Q: What does rev-vdW-DF2//r2SCAN+rVV10 give for the reaction F(g) → F(surface) on initially bare Rh(111), after adsorbing 4.0 F per nm² (0.75 nm² cell) (remark: r2SCAN+rVV10 missed its lab check; r2SCAN+rVV10's magnetism here may be an artefact)?
A: The mean differential reaction energy over the range from zero to this coverage is -3.76 eV.

Q: What does r2SCAN+rVV10 give for the reaction OH(surface) + 1/2 Br2(g) → Br(surface) + 1/2 O2(g) + 1/2 H2(g) on AlN(10-10) passivated by one OH on each outermost Al and one H on each outermost N, after replacing 1.1 OH per nm² by Br (lateral cell area of 0.93 nm²) (remark: not checked against measurements; the starting surface has a lower form)?
A: The mean differential reaction energy over the range from zero to this coverage is 1.78 eV.

Task: estimate the HSE06//r2SCAN+rVV10 result for the reaction O(surface) + F2(g) → 2 F(surface) + 1/2 O2(g) on rutile GeO2 with 3.7 substitutions per nm² (2 F for one O) on its originally clean (110) facet (lateral cell area of 1.07 nm²) (remark: not checked against measurements; sensitive to the slab's thickness).
Answer: mean differential reaction energy over the range from zero to this coverage -4.35 eV

Q: What does RPBE//r2SCAN+rVV10 give for the reaction 1/2 S2(g) → S(surface) on S/Al(100) with 0.8 S atoms nm⁻² adsorbed on the originally clean surface (lateral cell area of 1.27 nm²) (remark: r2SCAN+rVV10 missed its lab check)?
A: The mean differential reaction energy over the range from zero to this coverage is -2.06 eV.

Q: What does HSE06//r2SCAN+rVV10 give for the reaction HCl(g) → HCl(surface, split or whole) on diamond(100)-2×1 with two H per dimer (one per atom) and an adsorbed HCl coverage of 4.0 nm⁻² (lateral cell area of 1.01 nm²) (remark: r2SCAN+rVV10 missed its lab check on metals; a rebuilt layer, which a real surface needn't reach)?
A: The mean differential reaction energy over the range from zero to this coverage is 0.24 eV and the ΔE_r averaged over the coverage interval starting at 3.0 nm⁻² and ending at this coverage is -0.11 eV.

Q: What does RPBE//r2SCAN+rVV10 give for the reaction H2O(g) → O(surface) + H2(g) on Ge(111), with one Cl on each top Ge atom, after adsorbing 2.4 O per nm² (1.25 nm² cell) (remark: r2SCAN+rVV10 missed its lab check on metals; a rebuilt layer, which a real surface needn't reach)?
A: The mean differential reaction energy over the range from zero to this coverage is 1.05 eV.

Q: What does HSE06//r2SCAN+rVV10 give for the reaction O(surface) + H2S(g) → S(surface) + H2O(g) on initially bare bixbyite Y2O3(111) after replacing 0.5 O per nm² with S (lateral cell area of 1.94 nm²) (remark: not checked against measurements)?
A: The mean differential reaction energy over the range from zero to this coverage is -0.41 eV.

Task: estimate the r2SCAN+rVV10 result for the reaction O(surface) + 2 HBr(g) → 2 Br(surface) + H2O(g) on initially clean hexagonal La2O3(0001) slab in which 5.8 O nm⁻² have each been replaced by 2 Br (lateral cell area of 1.20 nm²) (remark: not checked against measurements; a rebuilt layer, which a real surface needn't reach).
Answer: mean differential reaction energy over the range from zero to this coverage -3.03 eV and ΔE_r averaged over the coverage interval starting at 3.3 nm⁻² and ending at this coverage -3.00 eV

Q: What does RPBE//r2SCAN+rVV10 give for the reaction 1/2 O2(g) → O(surface) on O/Au(111) with 1.1 O atoms nm⁻² adsorbed on the originally clean surface (lateral cell area of 0.87 nm²) (remark: r2SCAN+rVV10 missed its lab check)?
A: The mean differential reaction energy over the range from zero to this coverage is 0.40 eV.

Task: estimate the HSE06//r2SCAN+rVV10 result for the reaction OH(surface) + HCl(g) → Cl(surface) + H2O(g) on hydroxylated monoclinic ZrO2 (001) slab, 7.5 bridging OH per nm², 7.5 OH per nm² replaced by Cl (lateral cell area of 1.07 nm²) (remark: not checked against measurements).
Answer: mean differential reaction energy over the range from zero to this coverage 0.13 eV and ΔE_r averaged over the coverage interval starting at 5.6 nm⁻² and ending at this coverage 0.29 eV

Task: estimate the RPBE//r2SCAN+rVV10 result for the reaction 1/2 F2(g) → F(surface) on initially bare Ag(100), after adsorbing 9.0 F per nm² (1.33 nm² cell) (remark: r2SCAN+rVV10 missed its lab check).
Answer: mean differential reaction energy over the range from zero to this coverage -2.07 eV and ΔE_r averaged over the coverage interval starting at 6.0 nm⁻² and ending at this coverage -1.65 eV

Q: What does RPBE//r2SCAN+rVV10 give for the reaction HF(g) → HF(surface, split or whole) on SrO-terminated (001) surface of tetragonal SrTiO3, bare before adsorbing 14.9 HF per nm² (lateral cell area of 1.21 nm²) (remark: not checked against measurements; a rebuilt layer, which a real surface needn't reach)?
A: The mean differential reaction energy over the range from zero to this coverage is -1.32 eV and the ΔE_r averaged over the coverage interval starting at 9.9 nm⁻² and ending at this coverage is -1.18 eV.

Task: estimate the rev-vdW-DF2//r2SCAN+rVV10 result for the reaction OH(surface) + HCl(g) → Cl(surface) + H2O(g) on GaN(10-10) passivated by one OH on each outermost Ga and one H on each outermost N, after replacing 2.0 OH per nm² by Cl (lateral cell area of 0.99 nm²) (remark: not checked against measurements).
Answer: mean differential reaction energy over the range from zero to this coverage -0.52 eV and ΔE_r averaged over the coverage interval starting at 1.0 nm⁻² and ending at this coverage -0.50 eV

Q: What does RPBE//r2SCAN+rVV10 give for the reaction HF(g) → F(surface) + 1/2 H2(g) on F/Pd(111) with 5.1 F atoms nm⁻² adsorbed on the originally clean surface (lateral cell area of 0.79 nm²) (remark: r2SCAN+rVV10 missed its lab check; its electronic state is in doubt; r2SCAN+rVV10's magnetism here may be an artefact)?
A: The mean differential reaction energy over the range from zero to this coverage is 0.96 eV.

Task: estimate the r2SCAN+rVV10 result for the reaction N(surface) + 3 HF(g) → 3 F(surface) + NH3(g) on initially bare cubic TaN(100), after replacing 2.6 N per nm² by 3 F each (0.77 nm² cell) (remark: not checked against measurements; r2SCAN+rVV10's magnetism here may be an artefact; the starting surface has a lower form).
Answer: ΔE_r averaged over the coverage interval starting at 1.3 nm⁻² and ending at this coverage -4.99 eV

Q: What does HSE06//r2SCAN+rVV10 give for the reaction O(surface) + 1/2 S2(g) → S(surface) + 1/2 O2(g) on initially bare MgO(100), after replacing 0.7 O per nm² by S (1.41 nm² cell) (remark: not checked against measurements)?
A: The mean differential reaction energy over the range from zero to this coverage is 1.70 eV.